Q: What does a mean-field microkinetic model on rev-vdW-DF2 (worse than guessing on published processes) give for thermal ALD of CuAl2 on Al/Cu-terminated θ-CuAl2(101) from Cu(hfac)2, then AlI3, then H2 (doses: 10 Pa for 2 s then 100 Pa for 10 s then 100 Pa for 10 s, with 5 s purges, hfac: hexafluoroacetylacetonate) (remark: this model missed its lab check; the precursor already loosens a ligand as it lands; the model has no sink for the precursor's carbon, so any that stays limits growth; saturation is unsure, as dense layers rebuild the surface; no growth of CuAl2, with solid C favoured; that may be false, as this functional puts deposition too far uphill; not yet steady)?
A: The net Al growth per cycle at 200 °C is -0.011 atoms/nm² and the net Cu growth per cycle at 200 °C is 0.00 atoms/nm².

Task: estimate the result of a mean-field microkinetic model on optB88-vdW//rev-vdW-DF2 (worse than guessing on published processes) for thermal ALD of ZrAl3 on Al-terminated D023-ZrAl3(110) from ZrF4, then Al(N(CH3)2)3, then H2 (doses: 10 Pa for 2 s then 100 Pa for 10 s then 100 Pa for 10 s, with 5 s purges) (remark: this model missed its lab check; saturation is unsure, as dense layers rebuild the surface; no growth of ZrAl3, with solid C favoured; that may be false, as this functional puts deposition too far uphill; the outcome rests on a by-product's vapour pressure, which is very unsure).
Answer: net Al growth per cycle at 300 °C 0.29 atoms/nm² and net Zr growth per cycle at 300 °C 0.095 atoms/nm²

Q: What does a mean-field microkinetic model on rev-vdW-DF2 (worse than guessing on published processes) give for the Ni<sub>2</sub>Al<sub>3</sub> film grown by thermal ALD from sequential Ni(CH<sub>2</sub>CHCH<sub>2</sub>)<sub>2</sub> and Al(C<sub>2</sub>H<sub>5</sub>)<sub>3</sub> exposures, in that order, on Al-terminated Ni<sub>2</sub>Al<sub>3</sub>(10-11) (doses: 10 Pa for 2 s then 100 Pa for 10 s, with 5 s purges) (remark: this model missed its lab check; growth from the precursor alone may be false; the precursor already loosens a ligand as it lands; the model has no sink for the precursor's carbon, so any that stays limits growth; saturation is unsure, as dense layers rebuild the surface; no growth of Ni2Al3, with solid C favoured; that may be false, as this functional puts deposition too far uphill)?
A: The net Al growth per cycle at 100 °C is 0.068 atoms/nm² and the net Ni growth per cycle at 100 °C is 0.11 atoms/nm².

Task: estimate the result of a mean-field microkinetic model on r2SCAN+rVV10//rev-vdW-DF2 (worse than guessing on published processes) for thermal ALD of CuAl on Al/Cu-terminated η2-CuAl(001) (axes b < c < a) from Cu(P(CH3)3)Cp, then AlH3(N(CH3)3) (doses: 10 Pa for 2 s then 100 Pa for 10 s, with 5 s purges) (remark: this model missed its lab check; the precursor already loosens a ligand as it lands; the model has no sink for the precursor's carbon, so any that stays limits growth; the cycles deposit an excess of the co-reactant's metal, off the film's composition, with solid C favoured; the amount may depend on the film's assumed reach; the co-reactant alone keeps depositing its own metal).
Answer: net Al growth per cycle at 200 °C 1000 atoms/nm² and net Cu growth per cycle at 200 °C 20 atoms/nm²